Calculated properties

Tl4V2O7 [#164] (+2% uniaxial strain along [1-100]) was studied in HSEsol, where its calculated electronic band gap equals 3.42 eV.